DFT results

| compound | system | theory | remark | contribution of the assigned motion to the band [%] |
|---|---|---|---|---|
| low-cristobalite SiO2(101) (single-silanol coverage: 4.9 nm⁻²) | band of the bend of OH bonded to Al and Hf (one mode per cell) at the reacting site after the step Hf-O-H* + AlMe3 → Hf-O-AlMe2* + CH4 (earlier: HfCl4 binds at O-H and loses Cl as HCl, then H2O replaces the grafted group's Cl with OH, releasing HCl (three times)), cell area 1.6 nm² | r²SCAN+rVV10 | the product may have lower forms | 74 |